DFT results

crystal & symmetry & case & method & remark & result \\
\hline
NbW3SSe7 & P3m1 & - & GFN1-xTB (tight binding) & - & density of electronic states g(E) within roughly 0.4 eV on either side of the Fermi level 0.296 states/eV per atom \\
Zr4GeAs7 & Pm, No. 6 & - & DFT-r2SCAN & - & density of electronic states g(E) within roughly 0.4 eV on either side of the Fermi level 0.205 states/eV per atom \\
Sn5SSe5Te4 & P3m1, No. 156 & - & PBE+D3(BJ) & doubtful: the average over energy may be far from the value at the Fermi level itself, and can even change the other way & density of electronic states g(E) within roughly 0.4 eV on either side of the Fermi level 0.373 states/eV per atom \\
W4Mo3N7 & P-6m2 & P-6m2 order with 7% unlike pairs & revTPSS & - & density of electronic states g(E) within roughly 0.4 eV on either side of the Fermi level 0.545 states/eV per atom \\
V2HfMoO8 (vanadium hafnium molybdenum oxide) & Cmmm, No. 65 & - & DFT-PBE & - & density of electronic states g(E) within roughly 0.4 eV on either side of the Fermi level 0.477 states/eV per atom; near-EF spin polarization 86.78 %; highest spin moment of any atom 1.382 μB \\
intermetallic IrNi2Cu & Cmcm, No. 63 & - & optB88-vdW & - & density of electronic states g(E) within roughly 0.4 eV on either side of the Fermi level 1.371 states/eV per atom; near-EF spin polarization -5.29 %; highest spin moment of any atom 0.180 μB \\
MnS2 (manganese sulfide) & Fd-3m, No. 227 & - & DFT (LDA) & doubtful: the average over energy may be far from the value at the Fermi level itself, and can even change the other way & density of electronic states g(E) within roughly 0.4 eV on either side of the Fermi level 0.495 states/eV per atom \\
Al2B4N5P & Cm, No. 8 & - & DFT-r2SCAN & - & density of electronic states g(E) within roughly 0.4 eV on either side of the Fermi level 0.086 states/eV per atom \\
Nb5Cu4Si4 & I4/m & +1% biaxial strain in the (001) plane & DFT-r2SCAN & - & density of electronic states g(E) within roughly 0.4 eV on either side of the Fermi level 0.326 states/eV per atom \\
RuCoNi2Ge4 & Pm & +1.5% biaxial strain in the (001) plane & optB86b-vdW & - & density of electronic states g(E) within roughly 0.4 eV on either side of the Fermi level 0.445 states/eV per atom \\
IrPt7Si8 (iridium platinum silicide) & Pm, No. 6 & (100) in-plane biaxial strain of +3%, no out-of-plane cell relaxation & DFT-r2SCAN & - & density of electronic states g(E) within roughly 0.4 eV on either side of the Fermi level 0.253 states/eV per atom; strain energy 35.24 meV/atom; average in-plane normal stress (+ tensile, − compressive) 11.49 GPa \\
Mo7CrN8 & Pmm2 & -1.2% biaxial strain in the (001) plane & DFT (LDA) & - & density of electronic states g(E) within roughly 0.4 eV on either side of the Fermi level 0.450 states/eV per atom \\